{"formula": "reaction Ge(SiH3)3(g) + e⁻ → Ge(SiH3)2(g) + SiH3⁻(g)", "xc": "B2GP-PLYP-D3(BJ)//ωB97X-D3(BJ)", "remark": "not checked against measurements", "thermodynamic energy threshold E_thr at 0 K [eV]": 1.17}
{"formula": "amorphous indium gallium oxide with an atomic In:Ga ratio of 3:1", "case": "O atom (bonded to 2 In and 1 Ga; 2.77 Å from the defect) at an O vacancy holding two H (charge 0; as two H on metals; the missing O was bonded to 1 In and 2 Ga; nearest metals Ga at 1.8 Å, In at 2.2 Å, Ga at 2.5 Å, Ga at 2.9 Å and Ga at 3.5 Å)", "xc": "LAK on r2SCAN geometries", "remark": "such values missed their lab check; a learned potential made the glass", "electric quadrupole coupling constant C_Q of the O-17 nucleus [MHz]": 4.65}